At the DFT-LDA level, the tetragonal SrYSb(001) surface [I4/mmm] (8.6 Å thick) shows a N(E) within ~0.2 eV of E$_F$ of 0.990 states/eV per atom.
According to r2SCAN-L, Ag3Al [P-6m2] has a N(E) within ~0.2 eV of E$_F$ of 0.195 states/eV per atom.
According to rMS-RPBEl, WRh4Pt4 [I4/mmm] has a N(E) within ~0.2 eV of E$_F$ of 0.921 states/eV per atom.
According to HSEsol, the (101) surface of Ti4CoBi2 [I4/mcm] (10.9 Å film) has a N(E) within ~0.2 eV of E$_F$ of 0.488 states/eV per atom.
According to DFT (PBEsol), the (11-20) surface of Au2GeSb [R-3m] (4.0 Å film) has a N(E) within ~0.2 eV of E$_F$ of 0.457 states/eV per atom.
According to rev-vdW-DF2, SrPtGa3 [Cmcm] has a N(E) within ~0.2 eV of E$_F$ of 0.311 states/eV per atom.
At the HSE06 hybrid DFT level, a (110) film of Ca5ZnIn4 (about 8 Å thick, with Al for the outermost In) shows a N(E) within ~0.2 eV of E$_F$ of 0.564 states/eV per atom.
According to HSE06 hybrid DFT, the tetragonal MnPtCu$_2$(100) surface [I4/mmm] (5.5 Å thick) has a N(E) within ~0.2 eV of E$_F$ of 0.335 states/eV per atom, a spin polarization around the Fermi energy of -11.78 % and a largest local magnetic moment (spin contribution) of 4.548 μB.
According to vdW-DF2, the (100) surface of CaNiO3 [I4/mcm] (5.0 Å film) has a N(E) within ~0.2 eV of E$_F$ of 0.776 states/eV per atom and a largest local magnetic moment (spin contribution) of 0.001 μB.
According to OFR2, orthorhombic Cr$_4$N [Fdd2] has a N(E) within ~0.2 eV of E$_F$ of 1.038 states/eV per atom.
According to BLYP, a film, in (110) orientation, of ZrPd$_2$In (thickness of about 7 Å, with substitution of the outermost In by Pb) (remark: doubtful) has a N(E) within ~0.2 eV of E$_F$ of 0.618 states/eV per atom.
At the HISS level, the hexagonal CaVGe$_3$(10$\bar{1}$0) surface [P6$_3$/mmc] (5.3 Å thick) (remark: doubtful) shows a N(E) within ~0.2 eV of E$_F$ of 0.385 states/eV per atom.